First-principles data

At the r2SCAN+U level, HfV4O6 (space group P-31m) shows a density of 6.66 g/cm³ and an energy above competing phases of 74 meV/atom.
At the HSEsol level, Rb2PuCl6 (space group Fm-3m) shows a largest atomic moment of 3.96 μB, a magnetisation of 0.00 T and a lead of parallel spins over the best other order of -1 meV per magnetic atom.